Relaxed structures from a DFT study of these cases:
- a 2-atom Mn cluster on a free monolayer of MoS2, with one top S in 16 missing
- a single Mn adatom on a free monolayer of MoS2, with one top S in 16 missing
- a 3-atom Mn cluster on a free monolayer of MoS2, with one top S in 16 missing
- a 4-atom Mn cluster on a free monolayer of MoS2, with one top S in 16 missing
- a 5-atom Mn cluster on a free monolayer of MoS2, with one top S in 16 missing
- a 6-atom Mn cluster on a free monolayer of MoS2, with one top S in 16 missing

They can include metastable forms and reference structures, such as a clean host or a free molecule. Learned potentials proposed many of the starting structures, and made any amorphous part.

A slab (MnMo16S31, net moment 3 μB), relaxed in r2SCAN+rVV10 with the first atom held:
48
Lattice="12.6927 0 0 -6.3464 10.9922 0 0 0 21.7" pbc="T T F"
S 1.587 0.916 2.052
S 6.339 9.128 2.016
S 4.756 0.887 2.119
S 7.922 0.887 2.119
S 11.089 0.916 2.053
S -0.007 3.642 2.098
S 3.171 3.627 2.112
S 6.339 3.626 2.119
S 9.504 3.626 2.112
S -1.584 6.376 2.098
S 1.569 6.375 2.1
S 4.728 6.358 2.052
S 7.948 6.357 2.051
S -3.15 9.12 2.051
S -0.007 9.136 2.111
S 3.134 9.12 2.053
Mo -0.008 1.79 3.628
Mo -3.19 7.301 3.627
Mo 3.174 7.301 3.629
Mo 6.339 7.296 3.551
Mo -4.767 10.044 3.551
Mo 4.752 10.044 3.552
Mo 3.157 1.793 3.662
Mo 6.339 1.8 3.68
Mo 9.52 1.793 3.664
Mo -1.597 4.547 3.657
Mo 1.581 4.547 3.659
Mo 4.754 4.558 3.661
Mo 7.923 4.559 3.661
Mo -0.008 7.299 3.66
Mo -1.605 10.04 3.661
Mo 1.589 10.041 3.662
S 1.533 0.817 5.182
S 11.144 0.817 5.183
S 4.741 0.877 5.223
S 7.935 0.877 5.224
S -0.009 3.617 5.2
S 3.166 3.632 5.217
S 6.339 3.646 5.222
S 9.512 3.634 5.217
S -1.608 6.387 5.2
S 1.591 6.388 5.202
S 4.788 6.452 5.182
S 7.89 6.453 5.182
S -3.261 9.122 5.182
S -0.009 9.129 5.218
S 3.246 9.123 5.183
Mn 6.343 9.125 5.477

A slab (MnMo16S31, net moment 3 μB), relaxed in PBEsol with the first atom held:
48
Lattice="12.6927 0 0 -6.3464 10.9922 0 0 0 21.7" pbc="T T F"
S 1.587 0.916 2.052
S 6.338 9.13 2.014
S 4.753 0.887 2.116
S 7.922 0.887 2.116
S 11.088 0.916 2.051
S -0.009 3.644 2.095
S 3.171 3.63 2.109
S 6.338 3.632 2.116
S 9.504 3.63 2.109
S -1.587 6.377 2.095
S 1.569 6.377 2.095
S 4.73 6.359 2.052
S 7.945 6.359 2.052
S -3.151 9.123 2.052
S -0.009 9.139 2.109
S 3.133 9.123 2.051
Mo 6.337 7.304 3.545
Mo -4.773 10.044 3.546
Mo 4.755 10.044 3.545
Mo -0.009 1.791 3.617
Mo -1.597 4.549 3.648
Mo 1.58 4.549 3.648
Mo -3.192 7.304 3.617
Mo -0.009 7.301 3.648
Mo 3.174 7.304 3.617
Mo 3.156 1.795 3.652
Mo 6.338 1.802 3.667
Mo 9.519 1.795 3.652
Mo 4.753 4.561 3.652
Mo 7.922 4.561 3.652
Mo -1.606 10.043 3.652
Mo 1.588 10.043 3.652
S 1.531 0.819 5.163
S 11.144 0.819 5.163
S 4.741 0.88 5.204
S 7.934 0.88 5.204
S -0.009 3.619 5.182
S 3.163 3.635 5.199
S 6.338 3.646 5.204
S 9.512 3.635 5.199
S -1.609 6.39 5.182
S 1.591 6.39 5.181
S 4.785 6.456 5.163
S 7.89 6.456 5.163
S -3.263 9.123 5.163
S -0.009 9.129 5.199
S 3.245 9.123 5.162
Mn 6.336 9.132 5.393

A slab (MnMo16S31, net moment 3 μB), relaxed in rev-vdW-DF2 with the first atom held:
48
Lattice="12.6927 0 0 -6.3464 10.9922 0 0 0 21.7" pbc="T T F"
S 1.587 0.916 2.052
S 6.339 9.134 2.013
S 4.754 0.891 2.114
S 7.923 0.891 2.114
S 11.091 0.916 2.052
S -0.008 3.647 2.095
S 3.172 3.634 2.108
S 6.339 3.635 2.114
S 9.505 3.634 2.108
S -1.586 6.381 2.095
S 1.571 6.381 2.095
S 4.733 6.366 2.052
S 7.944 6.366 2.052
S -3.154 9.127 2.052
S -0.008 9.142 2.108
S 3.138 9.127 2.052
Mo -0.008 1.794 3.636
Mo -3.191 7.307 3.636
Mo 3.176 7.308 3.636
Mo 6.339 7.311 3.568
Mo -4.775 10.045 3.568
Mo 4.76 10.046 3.568
Mo 3.158 1.798 3.669
Mo 6.339 1.806 3.684
Mo 9.52 1.798 3.669
Mo -1.596 4.553 3.666
Mo 1.581 4.553 3.666
Mo 4.755 4.564 3.669
Mo 7.923 4.564 3.669
Mo -0.008 7.304 3.666
Mo -1.604 10.047 3.669
Mo 1.589 10.047 3.669
S 1.533 0.825 5.202
S 11.144 0.825 5.202
S 4.742 0.884 5.241
S 7.935 0.884 5.241
S -0.008 3.622 5.22
S 3.165 3.638 5.236
S 6.339 3.649 5.241
S 9.513 3.638 5.236
S -1.608 6.393 5.22
S 1.592 6.393 5.22
S 4.786 6.458 5.202
S 7.892 6.458 5.202
S -3.26 9.127 5.202
S -0.008 9.133 5.236
S 3.244 9.127 5.202
Mn 6.339 9.135 5.446

A slab (Mn2Mo16S31, net moment 2 μB), relaxed in r2SCAN+rVV10 with the first atom held:
49
Lattice="12.6927 0 0 -6.3464 10.9922 0 0 0 21.7" pbc="T T F"
S 1.587 0.916 2.052
S 7.926 0.927 2.036
S 11.113 0.97 1.975
S -0.003 3.671 2.034
S 3.173 3.66 2.043
S 6.342 3.671 2.036
S 9.519 3.675 2.027
S -1.593 6.424 2.034
S 1.557 6.407 2.018
S 4.719 6.386 1.951
S 7.974 6.409 1.973
S -0.013 9.181 2.043
S 3.121 9.158 1.953
S 6.356 9.178 1.953
S 4.757 0.927 2.051
S -3.183 9.179 2.052
Mo 6.314 7.327 3.441
Mo 4.734 10.066 3.444
Mo 3.169 7.338 3.531
Mo -0.007 1.836 3.586
Mo 3.181 1.84 3.606
Mo 6.348 1.845 3.601
Mo 9.524 1.838 3.574
Mo -1.591 4.59 3.588
Mo 1.582 4.586 3.588
Mo 4.759 4.604 3.582
Mo 7.93 4.599 3.573
Mo -3.183 7.339 3.585
Mo -0.008 7.34 3.588
Mo -4.81 10.059 3.584
Mo -1.586 10.098 3.606
Mo 1.597 10.082 3.583
S 11.124 0.841 5.09
S 7.949 0.923 5.139
S -0.009 3.672 5.141
S 3.178 3.692 5.148
S 6.35 3.693 5.138
S 9.512 3.672 5.136
S -1.595 6.419 5.141
S 1.599 6.431 5.12
S 4.786 6.517 5.103
S 7.866 6.485 5.088
S 3.266 9.149 5.104
S 0.016 9.169 5.148
S 1.563 0.908 5.153
S 4.768 0.933 5.167
S -3.202 9.162 5.154
Mn 6.002 8.963 5.536
Mn -4.763 10.088 6.917

A slab (Mn2Mo16S31, net moment 2 μB), relaxed in r2SCAN+rVV10 with the first atom held:
49
Lattice="12.6927 0 0 -6.3464 10.9922 0 0 0 21.7" pbc="T T F"
S 1.587 0.916 2.052
S 3.173 3.647 2.05
S 9.522 3.648 2.05
S 6.348 3.651 2.047
S -1.568 6.396 2.04
S 1.571 6.397 2.039
S 4.698 6.369 1.955
S 7.997 6.368 1.955
S -3.163 9.161 2.019
S 3.166 9.16 2.019
S 6.348 9.161 1.973
S 4.76 0.911 2.062
S 7.935 0.911 2.062
S 11.109 0.916 2.052
S 0.001 3.646 2.056
S 0.001 9.163 2.061
Mo 6.347 7.278 3.409
Mo 0.001 1.819 3.613
Mo 3.182 1.83 3.612
Mo 6.348 1.827 3.616
Mo 9.513 1.829 3.612
Mo -1.587 4.57 3.606
Mo 1.589 4.57 3.605
Mo 4.762 4.586 3.586
Mo 7.933 4.586 3.588
Mo -3.171 7.327 3.564
Mo 0.001 7.321 3.603
Mo 3.174 7.327 3.565
Mo -4.779 10.031 3.558
Mo 4.782 10.031 3.558
Mo -1.597 10.069 3.612
Mo 1.599 10.069 3.611
S 6.347 3.679 5.149
S -1.6 6.413 5.144
S 1.602 6.413 5.144
S 4.813 6.497 5.095
S 7.882 6.498 5.095
S -3.232 9.132 5.148
S 3.234 9.133 5.148
S 1.582 0.857 5.152
S 4.763 0.907 5.17
S 7.933 0.906 5.169
S 11.114 0.856 5.152
S 0.001 3.659 5.165
S 3.188 3.675 5.159
S 9.508 3.674 5.159
S 0.002 9.15 5.164
Mn 6.345 8.775 5.54
Mn -6.344 10.991 6.94

A slab (Mn2Mo16S31, net moment 2 μB), relaxed in r2SCAN+rVV10 with the first atom held:
49
Lattice="12.6927 0 0 -6.3464 10.9922 0 0 0 21.7" pbc="T T F"
S 1.587 0.916 2.052
S 4.744 6.368 2.041
S 7.937 6.364 2.036
S -3.143 9.123 2.022
S 6.322 9.13 1.983
S 4.756 0.905 2.133
S 7.923 0.913 2.129
S 11.08 0.923 2.076
S -0.007 3.65 2.091
S 3.172 3.645 2.107
S 6.343 3.635 2.113
S 9.502 3.635 2.1
S -1.583 6.378 2.067
S 1.579 6.386 2.077
S 3.16 9.148 2.059
S -0.003 9.152 2.097
Mo 6.341 7.321 3.531
Mo -4.778 9.996 3.507
Mo -0.021 1.804 3.62
Mo -1.61 4.564 3.64
Mo 1.581 4.569 3.649
Mo 4.77 4.575 3.65
Mo -3.183 7.3 3.6
Mo -0.007 7.303 3.635
Mo 3.181 7.308 3.616
Mo -1.61 10.042 3.649
Mo 4.792 10.055 3.556
Mo 3.154 1.817 3.652
Mo 6.34 1.827 3.69
Mo 9.517 1.826 3.675
Mo 7.926 4.573 3.651
Mo 1.591 10.058 3.652
S 1.521 0.715 5.127
S -3.265 9.107 5.149
S 11.131 0.822 5.229
S 4.74 0.874 5.249
S 7.937 0.888 5.224
S -0.017 3.668 5.196
S 3.169 3.688 5.226
S 6.349 3.678 5.223
S 9.508 3.668 5.221
S -1.611 6.406 5.179
S 1.593 6.417 5.184
S 4.806 6.478 5.162
S 7.888 6.474 5.157
S -0.006 9.125 5.199
S 3.258 9.132 5.159
Mn 0.155 1.79 6.819
Mn 2.914 1.78 6.796

A slab (Mn2Mo16S31, net moment 10 μB), relaxed in r2SCAN+rVV10 with the first atom held:
49
Lattice="12.6927 0 0 -6.3464 10.9922 0 0 0 21.7" pbc="T T F"
S 1.587 0.916 2.052
S 11.077 0.955 2.022
S 4.742 6.407 2.041
S 7.936 6.396 2.021
S 3.144 9.175 2.04
S 6.323 9.168 1.991
S 4.749 0.93 2.12
S 7.911 0.933 2.111
S -0.005 3.684 2.065
S 3.163 3.669 2.086
S 6.333 3.667 2.113
S 9.508 3.678 2.077
S -1.588 6.425 2.064
S 1.58 6.427 2.071
S -3.191 9.189 2.05
S -0.019 9.178 2.084
Mo 6.379 7.352 3.527
Mo 4.779 10.12 3.528
Mo -0.012 1.83 3.601
Mo 3.142 1.844 3.649
Mo 9.528 1.856 3.635
Mo -1.592 4.595 3.626
Mo 1.575 4.596 3.63
Mo 4.736 4.602 3.641
Mo 7.941 4.602 3.636
Mo -3.197 7.345 3.6
Mo -0.007 7.338 3.629
Mo 3.182 7.351 3.61
Mo -4.832 10.053 3.57
Mo -1.609 10.072 3.646
Mo 1.577 10.073 3.637
Mo 6.334 1.844 3.67
S 4.811 6.512 5.143
S 3.26 9.183 5.143
S 1.507 0.85 5.163
S 4.702 0.901 5.224
S 7.968 0.904 5.212
S 11.149 0.875 5.161
S -0.009 3.662 5.17
S 3.142 3.688 5.204
S 6.337 3.729 5.216
S 9.53 3.689 5.197
S -1.608 6.433 5.17
S 1.594 6.436 5.176
S 7.902 6.499 5.16
S -0.012 9.15 5.202
S -3.282 9.153 5.162
Mn 6.342 1.847 6.848
Mn 6.47 1.786 9.693

A slab (Mn2Mo16S31, net moment 12 μB), relaxed in r2SCAN+rVV10 with the first atom held:
49
Lattice="12.6927 0 0 -6.3464 10.9922 0 0 0 21.7" pbc="T T F"
S 1.587 0.916 2.052
S 11.079 0.956 2.02
S 7.929 6.415 2.01
S -3.2 9.201 2.04
S 3.14 9.18 2.04
S 6.324 9.182 1.976
S 4.736 0.941 2.095
S 7.905 0.945 2.083
S 0.002 3.693 2.072
S 3.164 3.679 2.111
S 6.32 3.688 2.097
S 9.503 3.688 2.069
S -1.59 6.437 2.053
S 1.578 6.436 2.089
S 4.745 6.427 2.064
S -0.029 9.194 2.075
Mo 6.402 7.385 3.523
Mo 4.777 10.119 3.52
Mo -0.013 1.832 3.601
Mo 3.146 1.824 3.647
Mo 6.325 1.855 3.65
Mo 9.512 1.853 3.62
Mo -1.598 4.606 3.619
Mo 1.569 4.602 3.648
Mo 7.923 4.615 3.624
Mo -3.198 7.356 3.587
Mo -0.028 7.362 3.622
Mo 3.175 7.374 3.625
Mo -4.84 10.054 3.566
Mo -1.622 10.098 3.635
Mo 1.572 10.101 3.625
Mo 4.755 4.614 3.656
S 11.131 0.882 5.148
S 3.241 9.218 5.149
S 1.504 0.839 5.163
S 4.735 0.919 5.203
S 7.931 0.935 5.186
S -0.028 3.661 5.173
S 3.153 3.67 5.222
S 6.349 3.698 5.202
S 9.511 3.69 5.177
S -1.624 6.447 5.162
S 1.567 6.461 5.191
S 4.842 6.546 5.162
S 7.916 6.502 5.153
S -3.28 9.163 5.154
S -0.026 9.189 5.186
Mn 3.27 5.596 6.823
Mn 3.369 5.774 9.668

A slab (Mn2Mo16S31, net moment 10 μB), relaxed in r2SCAN+rVV10 with the first atom held:
49
Lattice="12.6927 0 0 -6.3464 10.9922 0 0 0 21.7" pbc="T T F"
S 1.587 0.916 2.052
S 11.078 0.96 2.019
S 4.742 6.412 2.038
S 7.939 6.4 2.019
S 3.146 9.18 2.038
S 6.321 9.171 1.988
S 4.748 0.933 2.115
S 7.912 0.937 2.107
S -0.005 3.69 2.062
S 3.164 3.671 2.083
S 6.333 3.672 2.107
S 9.51 3.682 2.073
S -1.588 6.431 2.062
S 1.579 6.432 2.069
S -3.193 9.194 2.052
S -0.018 9.183 2.082
Mo 6.382 7.357 3.523
Mo 4.782 10.128 3.525
Mo -0.014 1.837 3.597
Mo 3.142 1.847 3.645
Mo 9.526 1.861 3.631
Mo -1.593 4.6 3.622
Mo 1.575 4.601 3.627
Mo 4.737 4.606 3.635
Mo 7.941 4.608 3.632
Mo -3.197 7.349 3.598
Mo -0.008 7.344 3.627
Mo 3.18 7.356 3.606
Mo -4.839 10.053 3.57
Mo -1.61 10.077 3.644
Mo 1.577 10.079 3.634
Mo 6.333 1.849 3.665
S 4.808 6.512 5.138
S 3.263 9.188 5.138
S 1.507 0.858 5.159
S 4.704 0.906 5.218
S 7.967 0.91 5.208
S 11.149 0.88 5.158
S -0.009 3.669 5.167
S 3.142 3.692 5.199
S 6.339 3.732 5.209
S 9.53 3.693 5.193
S -1.608 6.437 5.167
S 1.593 6.44 5.172
S 7.902 6.504 5.158
S -3.284 9.156 5.16
S -0.011 9.156 5.198
Mn 6.342 1.853 6.859
Mn 6.627 1.727 9.693

A slab (Mn2Mo16S31, net moment 2 μB), relaxed in r2SCAN+rVV10 with the first atom held:
49
Lattice="12.6927 0 0 -6.3464 10.9922 0 0 0 21.7" pbc="T T F"
S 1.587 0.916 2.052
S 11.083 0.918 2.047
S 6.335 9.147 1.996
S 3.114 9.152 2.029
S 4.744 0.894 2.111
S 7.903 0.906 2.104
S -0.011 3.66 2.101
S 3.168 3.656 2.13
S 6.324 3.657 2.145
S 9.497 3.656 2.112
S -1.593 6.403 2.109
S 1.548 6.39 2.102
S 4.742 6.399 2.075
S 7.949 6.378 2.078
S -3.161 9.129 2.057
S -0.029 9.135 2.104
Mo -4.783 10.045 3.543
Mo 4.738 10.031 3.527
Mo -0.011 1.8 3.624
Mo 9.509 1.809 3.646
Mo -3.184 7.323 3.648
Mo 3.139 7.356 3.603
Mo 6.368 7.361 3.554
Mo 1.566 10.058 3.643
Mo 3.151 1.796 3.657
Mo 6.324 1.8 3.671
Mo -1.6 4.568 3.663
Mo 1.565 4.564 3.671
Mo 4.742 4.588 3.684
Mo 7.926 4.571 3.676
Mo -0.02 7.316 3.674
Mo -1.614 10.05 3.657
S 1.522 0.808 5.168
S 11.131 0.808 5.152
S 4.728 0.871 5.217
S 7.934 0.883 5.207
S -0.025 3.619 5.203
S 3.137 3.629 5.239
S 6.344 3.633 5.242
S 9.521 3.635 5.22
S -1.612 6.403 5.215
S 1.596 6.407 5.233
S 7.888 6.473 5.232
S 4.797 6.575 5.154
S -3.269 9.153 5.185
S -0.02 9.152 5.218
S 3.22 9.166 5.171
Mn 3.448 5.496 6.901
Mn 6.179 5.516 6.871

A slab (Mn2Mo16S31, net moment 12 μB), relaxed in r2SCAN+rVV10 with the first atom held:
49
Lattice="12.6927 0 0 -6.3464 10.9922 0 0 0 21.7" pbc="T T F"
S 1.587 0.916 2.052
S 6.345 9.133 2.018
S 4.751 0.897 2.125
S 7.926 0.892 2.135
S 11.086 0.872 2.086
S 3.157 3.645 2.117
S 6.334 3.639 2.125
S 9.508 3.635 2.127
S -0.02 3.651 2.12
S -1.606 6.395 2.127
S 1.564 6.394 2.12
S 4.736 6.37 2.052
S 7.92 6.383 2.071
S -3.178 9.144 2.071
S -0.005 9.143 2.127
S 3.177 9.158 2.086
Mo -0.009 1.778 3.634
Mo -3.225 7.33 3.643
Mo 3.191 7.321 3.634
Mo 6.287 7.326 3.56
Mo 4.82 10.014 3.606
Mo -4.812 10.087 3.56
Mo 3.147 1.809 3.665
Mo 6.335 1.811 3.684
Mo 9.521 1.795 3.679
Mo -1.61 4.558 3.681
Mo 1.578 4.557 3.675
Mo 4.743 4.572 3.665
Mo 7.915 4.571 3.666
Mo -0.017 7.318 3.681
Mo -1.612 10.055 3.666
Mo 1.595 10.051 3.679
S 1.529 0.832 5.196
S 11.152 0.809 5.197
S 4.732 0.89 5.226
S 7.934 0.888 5.236
S -0.015 3.607 5.222
S 3.165 3.641 5.229
S 9.497 3.639 5.235
S 6.331 3.659 5.225
S -1.642 6.416 5.226
S 1.605 6.412 5.222
S 4.78 6.462 5.196
S 7.845 6.471 5.176
S 3.264 9.132 5.197
S -3.292 9.166 5.176
S -0.014 9.15 5.235
Mn -0.021 5.481 6.924
Mn -0.001 5.523 9.772

A slab (Mn2Mo16S31, net moment 2 μB), relaxed in PBEsol with the first atom held:
49
Lattice="12.6927 0 0 -6.3464 10.9922 0 0 0 21.7" pbc="T T F"
S 1.587 0.916 2.052
S 4.713 6.382 1.925
S 3.11 9.161 1.925
S 6.364 9.188 1.936
S 4.756 0.931 2.039
S 7.926 0.932 2.021
S 11.119 0.981 1.957
S -0.004 3.676 2.016
S 3.174 3.661 2.029
S 6.341 3.675 2.021
S 9.519 3.681 2.008
S -1.593 6.428 2.016
S 1.55 6.408 1.996
S 7.981 6.416 1.956
S -0.017 9.188 2.029
S -3.188 9.187 2.051
Mo 6.303 7.328 3.406
Mo 4.724 10.064 3.407
Mo 9.526 1.844 3.548
Mo 7.932 4.605 3.548
Mo 3.166 7.341 3.497
Mo -0.007 1.847 3.566
Mo 3.183 1.846 3.59
Mo 6.348 1.85 3.578
Mo -1.591 4.595 3.563
Mo 1.581 4.59 3.562
Mo 4.757 4.612 3.558
Mo -3.178 7.341 3.565
Mo -0.008 7.344 3.562
Mo -4.815 10.061 3.582
Mo -1.584 10.104 3.59
Mo 1.599 10.083 3.558
S 11.122 0.836 5.05
S 7.857 6.492 5.049
S 1.557 0.932 5.13
S 4.772 0.94 5.14
S 7.952 0.926 5.105
S -0.011 3.683 5.11
S 3.18 3.703 5.117
S 6.35 3.701 5.104
S 9.512 3.677 5.102
S -1.591 6.419 5.11
S 1.601 6.437 5.084
S 4.781 6.534 5.068
S 3.274 9.143 5.069
S -3.189 9.152 5.13
S 0.022 9.172 5.117
Mn 5.99 8.969 5.37
Mn -4.875 10.027 6.593

A slab (Mn2Mo16S31, net moment 2 μB), relaxed in rev-vdW-DF2 with the first atom held:
49
Lattice="12.6927 0 0 -6.3464 10.9922 0 0 0 21.7" pbc="T T F"
S 1.587 0.916 2.052
S 4.72 6.387 1.944
S 3.118 9.162 1.945
S 6.356 9.181 1.941
S 4.756 0.929 2.049
S 7.927 0.93 2.033
S 11.115 0.973 1.971
S -0.003 3.675 2.031
S 3.173 3.662 2.042
S 6.341 3.675 2.033
S 9.519 3.679 2.023
S -1.591 6.428 2.031
S 1.555 6.41 2.015
S 7.974 6.414 1.97
S -0.015 9.185 2.042
S -3.186 9.184 2.052
Mo 6.31 7.335 3.448
Mo 3.171 7.343 3.535
Mo 4.735 10.064 3.45
Mo -0.005 1.841 3.594
Mo 3.18 1.841 3.617
Mo 6.348 1.849 3.608
Mo 9.525 1.842 3.581
Mo -1.591 4.593 3.596
Mo 1.583 4.589 3.597
Mo 4.759 4.61 3.591
Mo 7.931 4.604 3.581
Mo -3.181 7.343 3.594
Mo -0.008 7.344 3.597
Mo -4.819 10.057 3.597
Mo -1.589 10.101 3.617
Mo 1.599 10.085 3.592
S 11.126 0.841 5.105
S 1.602 6.437 5.139
S 4.786 6.527 5.123
S 7.864 6.491 5.105
S 3.272 9.149 5.124
S 1.557 0.911 5.174
S 4.769 0.937 5.188
S 7.95 0.926 5.158
S -0.009 3.676 5.162
S 3.178 3.696 5.169
S 6.35 3.698 5.158
S 9.512 3.676 5.155
S -1.595 6.422 5.162
S -3.206 9.161 5.174
S 0.017 9.172 5.169
Mn 6.033 8.991 5.448
Mn -4.862 10.034 6.837

A slab (Mn2Mo16S31, net moment 2 μB), relaxed in PBEsol with the first atom held:
49
Lattice="12.6927 0 0 -6.3464 10.9922 0 0 0 21.7" pbc="T T F"
S 1.587 0.916 2.052
S 11.074 0.96 2.022
S 4.749 6.422 2.037
S 7.931 6.405 2.022
S 3.155 9.191 2.039
S 6.327 9.177 2.003
S 4.746 0.939 2.109
S 7.919 0.942 2.099
S -0.007 3.696 2.057
S 3.162 3.678 2.074
S 6.336 3.682 2.1
S 9.505 3.685 2.073
S -1.59 6.437 2.058
S 1.581 6.439 2.064
S -3.2 9.206 2.054
S -0.019 9.189 2.075
Mo 6.38 7.358 3.523
Mo 4.784 10.136 3.525
Mo -0.017 1.842 3.584
Mo 3.14 1.859 3.634
Mo 6.34 1.856 3.641
Mo 9.528 1.861 3.627
Mo -1.594 4.606 3.61
Mo 1.576 4.608 3.614
Mo 4.735 4.609 3.623
Mo 7.937 4.617 3.628
Mo -3.2 7.354 3.586
Mo -0.008 7.351 3.615
Mo 3.183 7.363 3.593
Mo -4.837 10.066 3.575
Mo -1.606 10.081 3.634
Mo 1.576 10.085 3.623
S 1.508 0.875 5.144
S 11.154 0.887 5.146
S -0.011 3.674 5.145
S -1.609 6.444 5.146
S 4.804 6.511 5.12
S 7.903 6.511 5.145
S -3.276 9.161 5.143
S 3.258 9.194 5.12
S 4.714 0.922 5.191
S 7.968 0.91 5.188
S 3.143 3.699 5.177
S 6.332 3.738 5.191
S 9.53 3.7 5.173
S 1.594 6.447 5.15
S -0.011 9.163 5.176
Mn 6.334 1.85 6.518
Mn 6.884 2.065 8.687

A slab (Mn2Mo16S31), relaxed in rev-vdW-DF2 with the first atom held:
49
Lattice="12.6927 0 0 -6.3464 10.9922 0 0 0 21.7" pbc="T T F"
S 1.587 0.916 2.052
S 11.08 0.959 2.018
S 4.754 6.421 2.036
S 7.934 6.409 2.019
S 3.157 9.191 2.037
S 6.328 9.176 1.986
S 4.75 0.938 2.11
S 7.918 0.941 2.097
S -0.004 3.695 2.057
S 3.165 3.677 2.074
S 6.336 3.679 2.098
S 9.509 3.685 2.069
S -1.587 6.436 2.058
S 1.584 6.439 2.064
S -3.197 9.203 2.054
S -0.018 9.189 2.075
Mo 6.386 7.367 3.538
Mo 4.794 10.133 3.54
Mo -0.015 1.843 3.604
Mo 9.53 1.86 3.641
Mo -1.592 4.605 3.629
Mo 1.579 4.607 3.634
Mo 4.738 4.609 3.641
Mo 7.938 4.616 3.641
Mo -3.197 7.352 3.606
Mo -0.005 7.35 3.634
Mo 3.187 7.363 3.611
Mo -4.844 10.059 3.589
Mo 1.579 10.085 3.64
Mo 3.142 1.858 3.652
Mo 6.341 1.856 3.661
Mo -1.604 10.08 3.654
S 1.508 0.869 5.182
S 4.712 0.919 5.231
S 7.974 0.908 5.222
S 11.155 0.885 5.183
S -0.008 3.674 5.185
S 3.146 3.698 5.216
S 6.336 3.742 5.224
S 9.53 3.698 5.208
S -1.606 6.442 5.185
S 1.599 6.447 5.189
S 4.81 6.516 5.158
S 7.904 6.51 5.183
S -3.28 9.16 5.181
S -0.007 9.162 5.216
S 3.267 9.193 5.157
Mn 6.332 1.848 6.625
Mn 6.886 2.083 8.842

A slab (Mn3Mo16S31, net moment 3 μB), relaxed in r2SCAN+rVV10 with the first atom held:
50
Lattice="12.6927 0 0 -6.3464 10.9922 0 0 0 21.7" pbc="T T F"
S 1.587 0.916 2.052
S 4.77 0.898 2
S 7.962 0.895 2.006
S 0.014 3.636 2.044
S 9.541 3.649 2.015
S 3.182 3.655 2.009
S 6.364 3.657 1.999
S -1.585 6.407 2.039
S 1.616 6.409 2.045
S 0.02 9.144 2.015
S 11.141 0.884 2.072
S 4.758 6.408 2.054
S 7.944 6.418 2.057
S -3.179 9.141 2.057
S 3.215 9.141 2.075
S 6.356 9.15 2.187
Mo 0.026 1.829 3.624
Mo 3.201 1.837 3.566
Mo 6.364 1.818 3.55
Mo 9.522 1.828 3.578
Mo 4.767 4.548 3.565
Mo 7.95 4.55 3.567
Mo -1.572 4.569 3.587
Mo 1.601 4.569 3.586
Mo -3.154 7.311 3.609
Mo 0.014 7.316 3.587
Mo 3.187 7.302 3.626
Mo 6.33 7.261 3.629
Mo -4.719 10.124 3.628
Mo -1.557 10.07 3.567
Mo 1.587 10.07 3.578
Mo 4.758 10.078 3.678
S 4.796 0.915 5.109
S 7.924 0.917 5.119
S 6.361 3.626 5.109
S 3.192 3.65 5.129
S 9.527 3.652 5.131
S -1.564 6.396 5.149
S 0.008 9.154 5.131
S 1.659 0.965 5.22
S 11.065 0.964 5.209
S 0.014 3.672 5.154
S 4.754 6.318 5.219
S 7.954 6.335 5.176
S 1.584 6.391 5.154
S -3.105 9.175 5.175
S 3.109 9.169 5.207
Mn 5.106 8.411 6.101
Mn 7.578 8.439 6.138
Mn 6.374 10.59 6.079

A slab (Mn3Mo16S31, net moment 5 μB), relaxed in r2SCAN+rVV10 with the first atom held:
50
Lattice="12.6927 0 0 -6.3464 10.9922 0 0 0 21.7" pbc="T T F"
S 1.587 0.916 2.052
S 11.103 0.918 2.042
S 3.132 9.096 2.042
S 6.346 9.117 2.028
S 4.762 0.874 2.111
S 7.939 0.868 2.116
S -0.021 3.649 2.093
S 3.162 3.626 2.104
S 6.346 3.616 2.111
S 9.512 3.617 2.114
S 4.722 6.345 2.051
S -1.606 6.379 2.135
S 1.551 6.371 2.093
S 7.946 6.368 2.099
S -3.167 9.105 2.1
S -0.002 9.124 2.114
Mo 4.758 10.033 3.533
Mo 0.006 1.8 3.625
Mo 3.166 7.273 3.625
Mo 6.281 7.295 3.573
Mo -4.803 10.084 3.574
Mo 3.161 1.792 3.653
Mo 6.35 1.786 3.668
Mo 9.533 1.776 3.663
Mo -1.603 4.529 3.676
Mo 1.57 4.545 3.655
Mo 4.75 4.544 3.653
Mo 7.93 4.529 3.663
Mo -3.195 7.296 3.672
Mo -0.002 7.302 3.676
Mo -1.581 10.038 3.664
Mo 1.603 10.026 3.663
S 1.536 0.849 5.198
S 11.169 0.793 5.178
S 4.752 0.882 5.214
S 7.948 0.863 5.218
S -0.002 3.606 5.207
S 3.159 3.628 5.212
S 6.333 3.622 5.214
S 9.512 3.602 5.229
S -1.574 6.361 5.242
S 1.598 6.378 5.206
S 4.755 6.423 5.197
S 7.819 6.407 5.191
S 0.012 9.132 5.229
S 3.274 9.1 5.178
S -3.264 9.195 5.192
Mn 6.179 9.212 5.596
Mn -3.216 7.309 6.754
Mn 7.376 8.506 7.892
